DFT results

crystal & space group & theory & result \\
\hline
FeIrRh & P3m1 & r2SCAN & worst-axis resistivity scaling figure of merit ρ0 × λ 16.8 ×10⁻¹⁶ Ω m² \\
HfNbSi & Pnma & r2SCAN & worst-axis resistivity scaling figure of merit ρ0 × λ 23.8 ×10⁻¹⁶ Ω m² \\
CS3Se3Y8 & R-3m & r2SCAN & worst-axis resistivity scaling figure of merit ρ0 × λ 45.5 ×10⁻¹⁶ Ω m² \\
RhZr & Pnma & r2SCAN & worst-axis resistivity scaling figure of merit ρ0 × λ 26.5 ×10⁻¹⁶ Ω m² \\
FePd6Cu2 & C2/m & r2SCAN & worst-axis resistivity scaling figure of merit ρ0 × λ 17.8 ×10⁻¹⁶ Ω m²; current spin polarisation P 55 % \\
Co3FeN4 & I-42m & r2SCAN & worst-axis resistivity scaling figure of merit ρ0 × λ 13.8 ×10⁻¹⁶ Ω m²; current spin polarisation P 43 % \\
YZn12 & I4/mmm & r2SCAN & worst-axis resistivity scaling figure of merit ρ0 × λ 20.5 ×10⁻¹⁶ Ω m² \\
BaPdAuGaSn & P4/nmm & r2SCAN & worst-axis resistivity scaling figure of merit ρ0 × λ 51.3 ×10⁻¹⁶ Ω m² \\